the reaction Ru(CH3)Cp(CO)2* → RuCp(CO)2* + CH3* on Ru(0001) precovered with 1.9 (Cp) per nm², 1.59 nm² cell by RPBE//rev-vdW-DF2 -> transition-state energy referenced to the vapor-phase reactant 0.77 eV
the reaction (CH3)3CNH2* → (CH3)3CNH* + H* on Mo(110) precovered with 2.3 (EtCp) per nm², 1.75 nm² cell by r²SCAN+rVV10//rev-vdW-DF2 (remark: the same calculation in rev-vdW-DF2 missed its lab check on clean surfaces' barriers; any barrier to entering the layer is left out) -> transition-state energy referenced to the vapor-phase reactant -0.08 eV
Ir(CH₂CHCH₂)₃* → Ir(CH₂CHCH₂)₂(CH₂CHCH)* + H* on Ir(111) already carrying 1.9 × 10¹⁴ CH₂CHCH₂/cm², in-plane cell area 1.61 nm² by rev-vdW-DF2 (remark: this method missed its lab check on clean surfaces' barriers; any barrier to entering the layer is left out) -> transition-state energy referenced to the vapor-phase reactant -0.32 eV
formation of HCO* and H* from HCHO* on the Rh(111) slab with EtCp preadsorbed at a surface density of 1.9 nm⁻², in-plane cell area 1.57 nm² by optB88-vdW//rev-vdW-DF2 (remark: the same calculation in rev-vdW-DF2 missed its lab check on clean surfaces' barriers; any barrier to entering the layer is left out) -> transition-state energy referenced to the vapor-phase reactant -0.86 eV
reaction Al(CH3CH(CH2)CH3)2(Me-amd)* → Al(CH3CH(CH2)CH3)(Me-amd)* + CH3CH(CH2)CH3* on Al/Cu-terminated θ-CuAl2(101), Me-amd: N,N'-dimethylacetamidinate by RPBE//rev-vdW-DF2 -> transition-state energy referenced to the vapor-phase reactant 0.64 eV
the reaction Al(C2H5)3* → Al(C2H5)2* + C2H5* on Al/Ni-terminated NiAl(110) precovered with 3.0 (EtCp) per nm², 1.64 nm² cell by optB88-vdW//rev-vdW-DF2 (remark: the same calculation in rev-vdW-DF2 missed its lab check on clean surfaces' barriers) -> transition-state energy referenced to the vapor-phase reactant 0.05 eV
elementary step Si₃H₈* → SiH₃SiH₂SiH₂* + H* on the Si termination of tetragonal WSi₂(112) at 8.0 nm⁻² Cl precoverage, in-plane cell area 1.24 nm² by r²SCAN+rVV10//rev-vdW-DF2 (remark: the same calculation in rev-vdW-DF2 missed its lab check on clean surfaces' barriers; the layer has a lower arrangement that the search missed; the surface itself rearranges; counts from the reactant's rearranged layer; the top may be too high, as its layer is in a higher form than the reactant's; may include a further rebuilding of the surface; any barrier to entering the layer is left out) -> transition-state energy referenced to the vapor-phase reactant 0.34 eV
the reaction Si2H6* → 2 SiH3* on Si-terminated C54-TiSi2(111) precovered with 3.9 (Cp) per nm², 1.82 nm² cell by RPBE//rev-vdW-DF2 (remark: the layer has a lower arrangement that the search missed) -> transition-state energy referenced to the vapor-phase reactant 2.05 eV
reaction Co(iPr-dad)2* → Co(iPr-dad)* + iPr-dad* on Co/Si-terminated CoSi(100) precovered with 0.6 iPr-dad per nm², 1.56 nm² cell, iPr-dad: 1,4-diisopropyl-1,4-diazabutadiene by rev-vdW-DF2 (remark: this method missed its lab check on clean surfaces' barriers; close to its periodic image, so may depend on the cell's size; a lower path may have been missed; any barrier to entering the layer is left out; only an estimate, as no saddle converged) -> transition-state energy referenced to the vapor-phase reactant -0.03 eV
reaction SiH3N(CH3)2* → N(CH3)2* + SiH3* on Si-terminated IrSi(011) (axes b < a < c) precovered with 5.1 F per nm², in-plane cell area 1.57 nm² by r²SCAN+rVV10//rev-vdW-DF2 (remark: the same calculation in rev-vdW-DF2 missed its lab check on clean surfaces' barriers; the surface itself rearranges; any barrier to entering the layer is left out; only an estimate, as no saddle converged) -> transition-state energy referenced to the vapor-phase reactant -0.43 eV
reaction Al(CH3)2Cl* → Al(CH3)Cl* + CH3* on Al-terminated γ-TiAl(110) precovered with 17.5 F per nm², in-plane cell area 1.37 nm² by r²SCAN+rVV10//rev-vdW-DF2 (remark: the same calculation in rev-vdW-DF2 missed its lab check on clean surfaces' barriers; the layer has a lower arrangement that the search missed; the barrier may be too high, as the path starts above the reactants' lowest state; the surface itself rearranges; the search may have missed a lower arrangement of the layer; may include a further rebuilding of the surface; any barrier to entering the layer is left out; DFT didn't follow the whole path; the slab's lower magnetic state isn't used) -> transition-state energy referenced to the vapor-phase reactant -0.26 eV
SiH₂I₂* → SiH₂I* + I* on Si-terminated PtSi(011) (b < a < c) with 17.7 Pt nm⁻² preadsorbed, in-plane cell area 1.58 nm² by optB88-vdW//rev-vdW-DF2 (remark: the same calculation in rev-vdW-DF2 missed its lab check on clean surfaces' barriers; the saddle is mainly another motion than the bond's breaking; further bonds break past the saddle) -> transition-state energy referenced to the vapor-phase reactant -1.26 eV, difference in gas-referenced transition-state energy between the covered and clean surfaces (covered − clean) -0.74 eV
surface reaction Al(CH₃)₂Cl* → Al(CH₃)₂* + Cl* over Al-terminated RuAl(100) with a preadsorbed Cl density of 5.6 per nm², in-plane cell area 1.07 nm² by rev-vdW-DF2 (remark: this method missed its lab check on clean surfaces' barriers; the search may have missed a lower arrangement of the layer; any barrier to entering the layer is left out; only an estimate, as no saddle converged) -> transition-state energy referenced to the vapor-phase reactant -0.66 eV
reaction Ti(N(CH3)2)2Cl2* → Ti(CH3NCH2)(N(CH3)2)Cl2* + H* on Al-terminated Al3Ti(110) precovered with 2.9 N(CH3)2 per nm², in-plane cell area 1.4 nm² by RPBE//rev-vdW-DF2 (remark: the program warned about an electronic state; the layer rearranges into a higher form than its reference, and a lower one may exist) -> transition-state energy referenced to the vapor-phase reactant 3.63 eV, difference in gas-referenced transition-state energy between the covered and clean surfaces (covered − clean) 2.09 eV
surface reaction SiH₃Cl* → SiH₂Cl* + H* on silicon-terminated NiSi₂(111) precovered with 7.8 CO/nm², in-plane cell area 1.15 nm² by optB88-vdW//rev-vdW-DF2 (remark: the same calculation in rev-vdW-DF2 missed its lab check on clean surfaces' barriers; the layer has a lower arrangement that the search missed; the surface itself rearranges; counts from the reactant's rearranged layer; the layer is metastable) -> transition-state energy referenced to the vapor-phase reactant 0.61 eV, difference in gas-referenced transition-state energy between the covered and clean surfaces (covered − clean) 0.40 eV
the reaction Si2Cl6* → 2 SiCl3* on Si-terminated tetragonal MoSi2(112) precovered with 16.9 Si per nm², 1.24 nm² cell by rev-vdW-DF2 (remark: this method missed its lab check on clean surfaces' barriers; the layer has a lower arrangement that the search missed; the surface itself rearranges; counts from the reactant's rearranged layer; a lower path, on which other bonds change too, may exist; DFT didn't follow the whole path) -> transition-state energy referenced to the vapor-phase reactant 0.09 eV